Simulation summary

Within HISS + transition-state theory with a kT/h prefactor, an oxygen vacancy (V_O) in the vicinity of the β-Ga₂O₃(2̄01)/amorphous SiO₂ interface (1.5 Å into the amorphous SiO2 from interface 1, total charge +1, reaction: among the atoms of Si-H-Si, a step that breaks Ga-O, O-Si and Si-H and forms Ga-O, Ga-O and O-H) (remark: one path at one site in one model; a more direct path may be much lower; may include a change elsewhere in the stack; not checked against measurements) is found to have a log10 of the forward rate constant (s⁻¹) from the ZPE-corrected barrier at 125 °C of -28.1, a log10 of the forward rate constant (s⁻¹) from the ZPE-corrected barrier at 400 °C of -11.1, a log10(k_reverse [s⁻¹]) at 125 °C, incl. ZPE of -6.6 and a log10(k_reverse [s⁻¹]) at 400 °C, incl. ZPE of 1.6.

an O dangling bond, one Ge back-bond, near the GeO₂/Ge(110) interface (1.8 Å into the amorphous GeO2 from interface 1, total charge 0, reaction: O-H → bare O + H in a nearby bond) was studied in r2SCAN + transition-state theory with a kT/h prefactor (remark: one path at one site in one model; not checked against measurements), where its log10 of the forward rate constant (s⁻¹) from the ZPE-corrected barrier at 125 °C equals -21.2, its log10 of the forward rate constant (s⁻¹) from the ZPE-corrected barrier at 400 °C equals -7.0, its log10(k_reverse [s⁻¹]) at 125 °C, incl. ZPE equals 3.3 and its log10(k_reverse [s⁻¹]) at 400 °C, incl. ZPE equals 7.5.

an O vacancy near the interface of HfO2/SiO2 on Si(110) (4.8 Å into the amorphous HfO2 from interface 2, the first interface of SiO2 with HfO2, total charge +1, reaction: H in the O vacancy → the vacancy + H on a nearby anion) was studied in HSE06 + transition-state theory with a kT/h prefactor (remark: one path at one site in one model; not checked against measurements), where its log10 of the forward rate constant (s⁻¹) from the ZPE-corrected barrier at 125 °C equals -22.2 and its log10 of the forward rate constant (s⁻¹) from the ZPE-corrected barrier at 400 °C equals -7.6.

a Si dangling orbital (•Si≡Ge2Si) in the near-interface region of HfO₂/SiO₂ on (001)-oriented Si₀.₇₅Ge₀.₂₅ strained to the Si lattice (0.6 Å into the Si0.75Ge0.25 from interface 4, the lower (001) face of Si0.75Ge0.25 against SiO2, total charge 0, reaction: Si-H + H2O → Si-OH + H2) was studied in HISS + transition-state theory with a kT/h prefactor (remark: one path at one site in one model; not checked against measurements), where its log10 of the forward rate constant (s⁻¹) from the ZPE-corrected barrier at 125 °C equals -8.4, its log10 of the forward rate constant (s⁻¹) from the ZPE-corrected barrier at 400 °C equals 0.6, its log10(k_reverse [s⁻¹]) at 125 °C, incl. ZPE equals -11.7 and its log10(k_reverse [s⁻¹]) at 400 °C, incl. ZPE equals -1.4.

Within HSE06 + transition-state theory with a kT/h prefactor, a regular Ge-O bond near the interface of HfO2 on Ge(001) (0.0 Å into the Ge from interface 1, the upper (001) face of Ge against HfO2, total charge 0, reaction: Ge-O + H2 → Ge-H + H-O) (remark: one path at one site in one model; the bonds that change differ from those named; an end point may not be fully relaxed; the path dips below its start; not checked against measurements) is found to have a log10 of the forward rate constant (s⁻¹) from the ZPE-corrected barrier at 125 °C of -7.8 and a log10 of the forward rate constant (s⁻¹) from the ZPE-corrected barrier at 400 °C of 0.9.

an O vacancy near the interface of the (001) face of monoclinic HfO₂ on amorphous SiO₂ (0.6 Å into the amorphous SiO2 from interface 1, total charge +2, reaction: H in the O vacancy + H on a nearby anion → the vacancy + H2) was studied in r2SCAN + transition-state theory with a kT/h prefactor (remark: one path at one site in one model; not checked against measurements), where its log10 of the forward rate constant (s⁻¹) from the ZPE-corrected barrier at 125 °C equals 6.1, its log10 of the forward rate constant (s⁻¹) from the ZPE-corrected barrier at 400 °C equals 9.1, its log10(k_reverse [s⁻¹]) at 125 °C, incl. ZPE equals -5.5 and its log10(k_reverse [s⁻¹]) at 400 °C, incl. ZPE equals 2.3.

Within HSE06 + transition-state theory with a kT/h prefactor, an O vacancy near the interface of SiO₂-on-Si(001) (structure model 3) (0.9 Å into the Si from interface 1, total charge 0, reaction: Si-Si + H2 → Si-H + H-Si) (remark: one path at one site in one model; not checked against measurements) is found to have a log10 of the forward rate constant (s⁻¹) from the ZPE-corrected barrier at 125 °C of -5.6, a log10 of the forward rate constant (s⁻¹) from the ZPE-corrected barrier at 400 °C of 2.2, a log10(k_reverse [s⁻¹]) at 125 °C, incl. ZPE of -12.3 and a log10(k_reverse [s⁻¹]) at 400 °C, incl. ZPE of -1.7.

Within RPBE + transition-state theory with a kT/h prefactor, an O vacancy near the interface of SiO2 on the polar faces of GaN (1.2 Å into the amorphous SiO2 from interface 1, the Ga face, (0001), of GaN against SiO2, total charge 0, reaction: the O vacancy + H2 → 2 H on its cations) (remark: one path at one site in one model; more than one step, with one saddle converged; not checked against measurements) is found to have a log10 of the forward rate constant (s⁻¹) from the ZPE-corrected barrier at 125 °C of -10.4, a log10 of the forward rate constant (s⁻¹) from the ZPE-corrected barrier at 400 °C of -0.6, a log10(k_reverse [s⁻¹]) at 125 °C, incl. ZPE of -14.0 and a log10(k_reverse [s⁻¹]) at 400 °C, incl. ZPE of -2.8.

a near-interface Ge dangling-bond defect backed by one Ge and two Si at SiO₂ on relaxed Si₀.₂₅Ge₀.₇₅(001) (0.9 Å into the Si0.25Ge0.75 from interface 1, total charge 0, reaction: Ge-H + H2O → Ge-OH + H2) was studied in HSE06 + transition-state theory with a kT/h prefactor (remark: one path at one site in one model; the reactants have a lower arrangement; not checked against measurements), where its log10 of the forward rate constant (s⁻¹) from the ZPE-corrected barrier at 125 °C equals -9.6 and its log10 of the forward rate constant (s⁻¹) from the ZPE-corrected barrier at 400 °C equals -0.2.

a Ge dangling bond (backed by two Ge and one O) near the interface of Al2O3 on Ge(001) (0.9 Å into the Ge from interface 1, the upper (001) face of Ge against Al2O3, total charge -1, reaction: Ge-H + H in a bond of the channel → bare Ge + H2) was studied in HSE06 + transition-state theory with a kT/h prefactor (remark: one path at one site in one model; the reactants have a lower arrangement; not checked against measurements), where its log10 of the forward rate constant (s⁻¹) from the ZPE-corrected barrier at 125 °C equals 6.8 and its log10 of the forward rate constant (s⁻¹) from the ZPE-corrected barrier at 400 °C equals 9.5.

Within HISS + transition-state theory with a kT/h prefactor, a normally bonded Si-Si pair near the interface between SiO₂ and the (001) face of Si₀.₇₅Ge₀.₂₅ constrained to the Si in-plane lattice parameter (1.6 Å into the Si0.75Ge0.25 from interface 1, total charge 0, reaction: Si-Si + H2S → Si-SH + H-Si) (remark: one path at one site in one model; an end point may not be fully relaxed; more than one step, with one saddle converged; the reactants have a lower arrangement; not checked against measurements) is found to have a log10 of the forward rate constant (s⁻¹) from the ZPE-corrected barrier at 125 °C of -15.3 and a log10 of the forward rate constant (s⁻¹) from the ZPE-corrected barrier at 400 °C of -3.5.

Within LC-ωPBE + transition-state theory with a kT/h prefactor, a near-interface Ge dangling-bond defect backed by one Ge and two Si at SiO₂ on relaxed Si₀.₅Ge₀.₅(001) (0.5 Å into the Si0.5Ge0.5 from interface 2, total charge 0, reaction: Ge• + H2O → Ge-OH + H) (remark: one path at one site in one model; the released atom ends up bonded, not free; not checked against measurements) is found to have a log10 of the forward rate constant (s⁻¹) from the ZPE-corrected barrier at 125 °C of -1.2, a log10 of the forward rate constant (s⁻¹) from the ZPE-corrected barrier at 400 °C of 4.8, a log10(k_reverse [s⁻¹]) at 125 °C, incl. ZPE of -0.7 and a log10(k_reverse [s⁻¹]) at 400 °C, incl. ZPE of 5.1.